crystal	symmetry	system	method	remark	result
gallium arsenide	-	interstitial K (K_i), in the lowest form on its migration path	PBEsol	the same calculation in r2SCAN missed its lab check	relaxation volume (charge +1, Fermi level at the valence band top) 29.8 Å³; relaxation volume (charge +1, Fermi level at the conduction band bottom) 46.9 Å³
m-hafnium oxide	-	H–Sr complex (H_i–Sr_Hf), in its lowest form at each charge	r²SCAN	the pair may not be bound; not checked against measurements	relaxation volume (charge -3, Fermi level at the valence band top) 19.0 Å³; relaxation volume (charge -3, Fermi level at the conduction band bottom) 16.4 Å³; slope of the formation energy with tensile biaxial strain in the (001) plane (charge -3, Fermi level at the valence band top) -300 meV/%; slope of the formation energy with tensile strain under uniaxial stress along [100] (charge -3, Fermi level at the valence band top) -192 meV/%
4H-silicon carbide	-	N–Mg complex (N_C–Mg_Si), in its lowest form at each charge	DD-r2SCAN	not checked against measurements	relaxation volume (charge +1, Fermi level at the valence band top) 4.2 Å³; relaxation volume (charge +1, Fermi level at the conduction band bottom) 4.7 Å³; slope of the formation energy with tensile biaxial strain in the (001) plane (charge +1, Fermi level at the valence band top) -190 meV/%; slope of the formation energy with tensile strain under uniaxial stress along [100] (charge +1, Fermi level at the valence band top, minimum over orientations) -100 meV/%; slope of the formation energy with tensile strain under uniaxial stress along [100] (charge +1, Fermi level at the valence band top, maximum over orientations) -26 meV/%
magnesium oxide	-	Sc–F complex (Sc_Mg–F_O), in its lowest form at each charge	DD-r2SCAN	the spin is unsure; not checked against measurements	relaxation volume (charge 0) 12.9 Å³
β-gallium oxide	-	Li–Hf complex (Li_Ga–Hf_Ga), in its lowest form at each charge	DD-r2SCAN	not checked against measurements	relaxation volume (charge +1, Fermi level at the valence band top) 10.3 Å³; relaxation volume (charge +1, Fermi level at the conduction band bottom) 17.5 Å³
cobalt monosilicide	P2_13	S bound to the Co vacancy, S next to 3 Co and 5 Si	r²SCAN	rough, from a coarse k-mesh	relaxation volume 9.3 Å³
sapphire (alumina)	-	La–Hf complex (La_Al–Hf_Al), in its lowest form at each charge	DD-r2SCAN	not checked against measurements	relaxation volume (charge +1, Fermi level at the valence band top) 28.4 Å³; relaxation volume (charge +1, Fermi level at the conduction band bottom) 36.5 Å³; slope of the formation energy with tensile biaxial strain in the (001) plane (charge +1, Fermi level at the valence band top) -878 meV/%; slope of the formation energy with tensile strain under uniaxial stress along [100] (charge +1, Fermi level at the valence band top) -310 meV/%
monoclinic ZrO2	P21/c	Sr on Zr's site next to Ta on Zr's site, in its lowest form at each charge	HSE06	not checked against measurements	relaxation volume (charge -1, Fermi level at the valence band top) 8.5 Å³; relaxation volume (charge -1, Fermi level at the conduction band bottom) 9.1 Å³; slope of the formation energy with tensile biaxial strain in the (001) plane (charge -1, Fermi level at the valence band top) -202 meV/%; slope of the formation energy with tensile strain under uniaxial stress along [100] (charge -1, Fermi level at the valence band top) -90 meV/%
niobium nitride	P-6m2	interstitial C (C_i), most stable site, C takes a site of N and pushes that atom out, C next to 1 N, host N displaced off the lattice sites	r²SCAN	rough, from a coarse k-mesh	relaxation volume 10.0 Å³
iridium monosilicide	Pnma	S interstitial migration, on the way S takes a site of Si and pushes that atom out, at the highest saddle for diffusion within the (100) plane, S next to 3 Si and 2 Ir, host Si displaced off the lattice sites	r²SCAN	rough, from a coarse k-mesh	relaxation volume 17.5 Å³
gallium nitride	-	Ge–Fe complex (Ge_Ga–Fe_Ga), in its lowest form at each charge	DD-r2SCAN	not checked against measurements	relaxation volume (charge 0) 1.7 Å³; slope of the formation energy with tensile biaxial strain in the (001) plane (charge 0) -43 meV/%; slope of the formation energy with tensile strain under uniaxial stress along [100] (charge 0, minimum over orientations) -25 meV/%; slope of the formation energy with tensile strain under uniaxial stress along [100] (charge 0, maximum over orientations) -3 meV/%
zinc blende boron arsenide	-	interstitial Mn (Mn_i), in the lowest form on its migration path	r²SCAN	not checked against measurements	relaxation volume (charge 0) 10.7 Å³
zirconium carbide	Fm-3m	B bound to the C vacancy, B next to 6 Zr	r²SCAN	rough, from a coarse k-mesh	relaxation volume 2.7 Å³
titanium aluminum nitride (Ti2AlN)	P6_3/mmc	interstitial C (C_i), most stable site, C takes a site of N and pushes that atom out, C next to 6 Ti, host N displaced off the lattice sites	r²SCAN	rough, from a coarse k-mesh	relaxation volume 5.2 Å³
wurtzite ZnO	P63mc	Ag on Zn's site next to a vacancy of Zn, in its lowest form at each charge	HSEsol	not checked against measurements	relaxation volume (charge -2, Fermi level at the valence band top) 5.3 Å³; relaxation volume (charge -2, Fermi level at the conduction band bottom) 0.6 Å³; slope of the formation energy with tensile biaxial strain in the (001) plane (charge -2, Fermi level at the valence band top) -63 meV/%; slope of the formation energy with tensile strain under uniaxial stress along [100] (charge -2, Fermi level at the valence band top, minimum over orientations) -23 meV/%; slope of the formation energy with tensile strain under uniaxial stress along [100] (charge -2, Fermi level at the valence band top, maximum over orientations) -14 meV/%
scandium trialuminide	Pm-3m	Si substituting for Sc at the (111) coherent twin boundary, a mirror twin	r2SCAN (VASP)	-	relaxation volume (far from the fault) -1.2 Å³
silicon	-	Mn–Au complex (Mn_i–Au_Si), in its lowest form at each charge	r²SCAN	-	relaxation volume (charge +1, Fermi level at the valence band top) 9.7 Å³; relaxation volume (charge +1, Fermi level at the conduction band bottom) 6.9 Å³; slope of the formation energy with tensile biaxial strain in the (001) plane (charge +1, Fermi level at the valence band top) -74 meV/%; slope of the formation energy with tensile strain under uniaxial stress along [110] (charge +1, Fermi level at the valence band top, minimum over orientations) -69 meV/%; slope of the formation energy with tensile strain under uniaxial stress along [110] (charge +1, Fermi level at the valence band top, maximum over orientations) -1 meV/%
rutile GeO2	P42/mnm	N on O's site next to N on O's site, in its lowest form at each charge	r²SCAN	not checked against measurements	relaxation volume (charge -1, Fermi level at the valence band top) 4.8 Å³; relaxation volume (charge -1, Fermi level at the conduction band bottom) -3.4 Å³
rock salt tantalum carbide	Fm-3m	Li replacing Ta (Li_Ta)	RPBE	not checked against measurements	relaxation volume -1.8 Å³; slope of the formation energy with tensile biaxial strain in the (001) plane 58 meV/%; slope of the formation energy with tensile strain under uniaxial stress along [100] 25 meV/%
ordered Hf0.5Zr0.5O2	Pc	vacancy–Y complex (Vac_O–Y_Hf), an ordered alloy, in its lowest form at each charge	DD-r2SCAN	not checked against measurements	relaxation volume (charge +1, Fermi level at the valence band top) 5.5 Å³; relaxation volume (charge +1, Fermi level at the conduction band bottom) 7.7 Å³; slope of the formation energy with tensile biaxial strain in the (001) plane (charge +1, Fermi level at the valence band top) -59 meV/%; slope of the formation energy with tensile strain under uniaxial stress along [100] (charge +1, Fermi level at the valence band top) -33 meV/%
alpha-quartz silica	P3_221	P–Mg complex (P_Si–Mg_Si), in its lowest form at each charge	DD-r2SCAN	not checked against measurements	relaxation volume (charge -1, Fermi level at the valence band top) 9.4 Å³; relaxation volume (charge -1, Fermi level at the conduction band bottom) -11.3 Å³; slope of the formation energy with tensile biaxial strain in the (001) plane (charge -1, Fermi level at the valence band top) -53 meV/%; slope of the formation energy with tensile strain under uniaxial stress along [100] (charge -1, Fermi level at the valence band top, minimum over orientations) -55 meV/%; slope of the formation energy with tensile strain under uniaxial stress along [100] (charge -1, Fermi level at the valence band top, maximum over orientations) 26 meV/%
bixbyite scandium oxide	-	Zr–N complex (Zr_Sc–N_O), in its lowest form at each charge	r²SCAN	not checked against measurements	relaxation volume (charge 0) 3.8 Å³; slope of the formation energy with tensile biaxial strain in the (001) plane (charge 0, minimum over orientations) -51 meV/%; slope of the formation energy with tensile biaxial strain in the (001) plane (charge 0, maximum over orientations) -42 meV/%; slope of the formation energy with tensile strain under uniaxial stress along [110] (charge 0, minimum over orientations) -30 meV/%; slope of the formation energy with tensile strain under uniaxial stress along [110] (charge 0, maximum over orientations) -8 meV/%